When an aluminum–fluorine defect pair (Al_Zr–F_O) in HfZrO4 in Pc (polar orthorhombic phase, Hf and Zr in alternate (001) planes, charge +1, spin 1/2, on the O site with 2 Hf and 1 Zr at a mean 2.11 Å, about C1 symmetry, nucleus: O with 2 Zr at 2.00 to 2.25 Å and 1 Hf at 2.13 Å, 2.78 Å from the atom with the most spin) is calculated with hybrid DFT (HSE06) (remark: a lower, rearranged state exists), the smallest-magnitude principal value of the ¹⁷O hyperfine tensor is -0.68 MHz, the oxygen-17 hyperfine interaction tensor eigenvalue with the middle absolute value is -0.85 MHz, the ¹⁷O A-tensor eigenvalue of largest magnitude is -17.5 MHz and the A_iso^core(¹⁷O) is 4.57 MHz.
When Cl on O's site next to Si on Al's site in alpha-Al2O3 in R-3c (charge +1, spin 1/2, about C1 symmetry, nucleus: O with 1 Si at 1.68 Å and 3 Al at 1.88 to 2.12 Å, 1.68 Å from the atom with the most spin) is calculated with hybrid DFT (HSE06) (remark: this charge is never the stable one), the smallest-magnitude principal value of the ¹⁷O hyperfine tensor is -85.2 MHz, the oxygen-17 hyperfine interaction tensor eigenvalue with the middle absolute value is -86.0 MHz, the ¹⁷O A-tensor eigenvalue of largest magnitude is -111 MHz and the A_iso^core(¹⁷O) is 4.95 MHz.
We ran hybrid DFT (HSE06) on an aluminum–nitrogen defect pair (Al_Hf–N_O) in ferroelectric orthorhombic HfO2 (charge +3, spin 1/2, on the O site with 3 Hf at a mean 2.10 Å, about C1 symmetry, nucleus: O with 1 N at 1.35 Å and 2 Hf at 2.21 to 2.29 Å, 1.35 Å from the atom with the most spin) (remark: the electron may be partly the host's own) and found that its smallest-magnitude principal value of the ¹⁷O hyperfine tensor is 8.47 MHz, its oxygen-17 hyperfine interaction tensor eigenvalue with the middle absolute value is 10.4 MHz, its ¹⁷O A-tensor eigenvalue of largest magnitude is -56.5 MHz and its A_iso^core(¹⁷O) is 15.7 MHz.
When a fluorine–vacancy defect pair (F_O–v_O) in HfSiO4 in I4_1/amd (charge -2, spin 1/2, about Cs symmetry, nucleus: O with 1 Si at 1.75 Å and 2 Hf at 2.08 to 2.20 Å, 3.91 Å from the atom with the most spin, mean of 2 alike) is calculated with hybrid DFT (HSE06), the smallest-magnitude principal value of the ¹⁷O hyperfine tensor is -20.3 MHz, the oxygen-17 hyperfine interaction tensor eigenvalue with the middle absolute value is -20.8 MHz, the ¹⁷O A-tensor eigenvalue of largest magnitude is -25.3 MHz and the A_iso^core(¹⁷O) is 0.46 MHz.
We ran hybrid DFT (HSE06) on a gallium–silicon defect pair (Ga_Zr–Si_Zr) in monoclinic ZrO2 in P2_1/c (charge 0, spin 1/2, about C1 symmetry, nucleus: O with 4 Zr at 2.15 to 2.36 Å, 2.51 Å from the atom with the most spin) (remark: a lower, rearranged state exists) and found that its smallest-magnitude principal value of the ¹⁷O hyperfine tensor is -6.48 MHz, its oxygen-17 hyperfine interaction tensor eigenvalue with the middle absolute value is -6.61 MHz, its ¹⁷O A-tensor eigenvalue of largest magnitude is -25.6 MHz and its A_iso^core(¹⁷O) is 5.08 MHz.
When a sodium–vacancy defect pair (Na_Mg–v_Mg) in MgO (charge +1, spin 2, about C2v symmetry, nucleus: O with 5 Mg at 2.06 to 2.09 Å, 3.04 Å from the atom with the most spin, mean of 2 alike) is calculated with hybrid DFT (HSE06), the smallest-magnitude principal value of the ¹⁷O hyperfine tensor is -0.03 MHz, the oxygen-17 hyperfine interaction tensor eigenvalue with the middle absolute value is 0.25 MHz, the ¹⁷O A-tensor eigenvalue of largest magnitude is -16.4 MHz and the A_iso^core(¹⁷O) is 6.43 MHz.
We ran hybrid DFT (HSE06) on vanadium (V, which isn't a vacancy) on Ti's site in rutile TiO2 in P42/mnm (charge 0, spin 1/2, about C2v symmetry, nucleus: O with 2 Ti at 1.89 Å and 1 V at 2.16 Å, 2.16 Å from the atom with the most spin) (remark: its structure isn't quite that of the measured centre) and found that its smallest-magnitude principal value of the ¹⁷O hyperfine tensor is -0.04 MHz, its oxygen-17 hyperfine interaction tensor eigenvalue with the middle absolute value is 0.80 MHz, its ¹⁷O A-tensor eigenvalue of largest magnitude is 1.15 MHz and its A_iso^core(¹⁷O) is -0.75 MHz.
We ran hybrid DFT (HSE06) on F on O's site next to N on O's site in hexagonal La2O3 in P-3m1 (charge -1, spin 1/2, on the O site with 6 La at a mean 2.73 Å and the O site with 4 La at a mean 2.39 Å, about Cs symmetry, nucleus: O with 4 La at 2.32 to 2.46 Å, 2.46 Å from the atom with the most spin, mean of 2 alike) (remark: this charge is never the stable one; the defect's images may have set the spin's place) and found that its smallest-magnitude principal value of the ¹⁷O hyperfine tensor is 0.92 MHz, its oxygen-17 hyperfine interaction tensor eigenvalue with the middle absolute value is 0.98 MHz, its ¹⁷O A-tensor eigenvalue of largest magnitude is -9.45 MHz and its A_iso^core(¹⁷O) is 2.46 MHz.
We ran hybrid DFT (HSE06) on a magnesium–gallium defect pair (Mg_Ga–Ga_i) in β-Ga2O3 (charge +1, spin 1/2, on the Ga site with 6 O at a mean 2.00 Å, about C1 symmetry, nucleus: O with 3 Ga at 1.82 to 1.84 Å, 1.82 Å from the atom with the most spin) (remark: this charge is never the stable one) and found that its smallest-magnitude principal value of the ¹⁷O hyperfine tensor is -80.3 MHz, its oxygen-17 hyperfine interaction tensor eigenvalue with the middle absolute value is -80.4 MHz, its ¹⁷O A-tensor eigenvalue of largest magnitude is -104 MHz and its A_iso^core(¹⁷O) is 4.82 MHz.
We ran hybrid DFT (HSE06) on tellurium substituting for oxygen (Te_O) in ZnO (charge +1, spin 1/2, about C1 symmetry, nucleus: O with 4 Zn at 1.95 to 1.99 Å, 3.42 Å from the atom with the most spin) and found that its smallest-magnitude principal value of the ¹⁷O hyperfine tensor is -6.01 MHz, its oxygen-17 hyperfine interaction tensor eigenvalue with the middle absolute value is -6.05 MHz, its ¹⁷O A-tensor eigenvalue of largest magnitude is -23.4 MHz and its A_iso^core(¹⁷O) is 4.85 MHz.